Simulation summary

| Formula | Functional | Remark | d_min(Ge-Ge) [Å] |
|---|---|---|---|
| the Σ13 (510)[001] symmetric tilt grain boundary in diamond-cubic Ge | r2SCAN | may depend on the cell's size | 2.40 |